Simulation summary

| Formula | Space group | Theory | Debye temperature from elastic constants [K] |
|---|---|---|---|
| In5Al3PSb7 | Pmm2 | PET-OMAD-S (machine-learned potential) | 218.3 |